Simulation summary

r²SCAN+rVV10 predicts that a surface Ni atom (bonded to 6 Al and 4 Ni, and to Cl of the adsorbate; 0.1 Å below the adsorbate-free surface's top heavy atom; one of 4 alike) beside reacted PCl3 (split into P (on Al and Ni) and 3 × Cl (on Al and Ni)) on bare NiAl(110) (coverage 1.08 per nm²) (remark: other products may be lower) has a d_min(Ni–Al) of 2.41 angstrom, a longest Ni–Al bond length of 2.53 angstrom, a lower end of the Ni–Ni bond-length range of 2.76 angstrom, a largest bond length d(Ni–Ni) of 2.99 angstrom and a substrate–adsorbate bond distance d(Ni–Cl) of 2.42 angstrom.